MACE-MPA-0+D3(BJ) (machine-learned potential) run on ordered Sc0.75Al0.25N (I4/mmm, tetragonal), S_N (next to 1 Al and 5 Sc), 1 of 16 replaced finished: substitutional energy = 1.30 eV
GGA-PBEsol run on ordered Sc0.8In0.2N (C2/m, monoclinic), O_N (next to 2 In and 4 Sc), 1 of 15 replaced (remark: doubtful: it includes the strain energy of another functional's geometry) finished: substitutional energy = -2.79 eV
MACE-MPA-0 (machine-learned potential) run on Ti2NCl (P-6m2, hexagonal), O_N, 1 of 9 replaced finished: substitutional energy = -2.04 eV
GGA-PBE run on Cd3S2Se (Cm, monoclinic), P_Se (site 1 of 2), 1 of 6 replaced (remark: doubtful: it includes the strain energy of another functional's geometry) finished: substitutional energy = 2.15 eV
GGA-PBE run on CdZn3SO3 (Pm), Sb substituting for Cd, under +1.5% of biaxial strain in the (001) plane (on the ordered crystal's own axes), 1 in 4 (remark: doubtful: it includes the strain energy of another functional's geometry) finished: substitutional energy = 0.99 eV
GGA-PBEsol run on lanthanum iron silicide (LaFeSi) (P4/nmm, tetragonal), Mn_Fe, 1 of 8 replaced finished: substitutional energy = 0.48 eV
DFT-LDA run on antiperovskite Ca3NSb, S_Sb, 1 of 7 replaced (remark: doubtful: it includes the strain energy of another functional's geometry) finished: substitutional energy = -0.07 eV
DFT-LDA run on In2GaPAs2 (P3m1, trigonal), Mg_In (next to 3 As and 1 P), 1 of 8 replaced (remark: doubtful: it includes the strain energy of another functional's geometry) finished: substitutional energy = -0.05 eV
r²SCAN run on vacancy-ordered double perovskite Rb2SnBr6 (Fm-3m, cubic), Pb_Sn, 1 of 4 replaced finished: substitutional energy = 1.27 eV
GGA-PBE run on nickel oxide (NiO) (Fm-3m, cubic), In_Ni, 1 of 16 replaced (remark: not the ground state) finished: substitutional energy = -1.27 eV
GGA-PBEsol run on clinopyroxene CaMgSi2O6, Cu_Mg, 1 of 4 replaced finished: substitutional energy = 5.64 eV
r2SCAN+D3(BJ) run on TiPtSe2Te2 (Pm, monoclinic), P_Se (next to 1 Pt and 2 Ti), 1 of 8 replaced finished: substitutional energy = 1.18 eV
GGA-PBEsol run on SnGe4Si (P1), As substituting for Sn, 1 in 6 (remark: doubtful) finished: substitutional energy = 0.35 eV
MACE-MPA-0 (machine-learned potential) run on tantalum selenide (Ta2Se) (P4/nmm, tetragonal), Hf_Ta (8-fold site), 1 of 16 replaced (remark: doubtful: it includes the strain energy of another functional's geometry) finished: substitutional energy = -0.92 eV
optB88-vdW run on hafnium carbide (Hf6C5) (C2/m, monoclinic), B_C (site 3 of 3), 1 of 15 replaced (remark: doubtful: it includes the strain energy of another functional's geometry) finished: substitutional energy = 1.36 eV
GGA-PBEsol run on wolframite-type MnMoO4 (P2/c), Cr substituting for Mo, 1 in 4 finished: substitutional energy = 0.31 eV
r2SCAN+D3(BJ) run on TiSnS3Se (P3m1, trigonal), In_Ti (next to 3 S and 3 Se), 1 of 6 replaced finished: substitutional energy = 3.15 eV
GGA-PBEsol run on InAl5N6 (P3m1), Si substituting for N (site 6 of 6), 1 in 24 finished: substitutional energy = 5.44 eV
GGA-PBEsol run on Ga5P2As3 (R3m), Bi substituting for As (site 2 of 3), 1 in 12 finished: substitutional energy = 1.41 eV
MACE-MPA-0+D3(BJ) (machine-learned potential) run on indium gallium aluminum phosphide (InGaAlP3) (P3m1, trigonal), Cd_Ga (site 1 of 2), 1 of 6 replaced finished: substitutional energy = 0.82 eV
r²SCAN run on Ni3Pb2S2 (R-3m), In substituting for Pb (8-fold site), 1 in 8 finished: substitutional energy = -0.36 eV
LAK run on α-Sn (Fd-3m), P substituting for Sn, 1 in 32 (remark: doubtful: it includes the strain energy of another functional's geometry) finished: substitutional energy = 0.66 eV
LAK run on Li-Mg compound LiMg7 (P-6m2, hexagonal), Ag_Mg (site 1 of 4), 1 of 28 replaced (remark: doubtful: it includes the strain energy of another functional's geometry) finished: substitutional energy = -0.10 eV
GGA-PBEsol run on mercury aluminum sulfide (Hg3Al2S6) (R3, rhombohedral), Mg_Al (site 1 of 2), 1 of 6 replaced finished: substitutional energy = 0.62 eV